DFT results

| compound | case | theory | remark | transition level above valence band of In0.5Ga0.5As (+1/0) [eV] |
|---|---|---|---|---|
| Ga dangling bond (backed by two As and one O) with added O near the interface of Al2O3 on cation-terminated In0.5Ga0.5As(001) | depth 0.4 Å in In0.5Ga0.5As from interface 1, upper cation-terminated In0.5Ga0.5As(001)/Al2O3 interface | DFT-r2SCAN | one site in one model; one charge is only metastable; a lower structure may be missing; the passivant also bonds to other atoms; the same calculation in HSE06 missed its lab check | 0.96 |